Formula & Space group & Case & Theory & Remark & Result \\
\hline
wurtzite BeO & P6$_3$mc, no. 186 & vacancy–vacancy complex (V$_{\mathrm{Be}}$–V$_{\mathrm{O}}$), charge -2, atom: Be with 3 O at 1.69 to 1.71 Å, 1.5 Å from the defect & HSE06 ΔSCF on r2SCAN geometries & such values missed their lab check, which had only other elements & ΔE$_B$(Be 1s) relative to the perfect crystal -1.96 eV \\
metathesis reaction MoO$_2$F$_2$ + SiH$_2$Cl$_2$ → MoH(O)$_2$F + SiHCl$_2$F in the gas phase & - & - & transition-state theory with Eckart tunneling on PBE0-D3(BJ)//ωB97X-D3(BJ) & not checked against measurements & log10 of the bimolecular rate constant in cm³/(molecule·s) at 100 °C (high-pressure limit) -24.4; log10 of the bimolecular rate constant in cm³/(molecule·s) at 200 °C (high-pressure limit) -22.4; log10 of the bimolecular rate constant in cm³/(molecule·s) at 300 °C (high-pressure limit) -21.1; log10 of the bimolecular rate constant in cm³/(molecule·s) at 400 °C (high-pressure limit) -20.2 \\